- HfNb3C4 in R-3m, Mo substituting for Nb (site 2 of 2), 1 in 12: PBEsol substitution energy 1.40 eV